Within DFT-r2SCAN, AlCd$_{2}$AgTe$_{4}$ in Amm2 is found to have a volume per atom of 33.0 Å³/atom.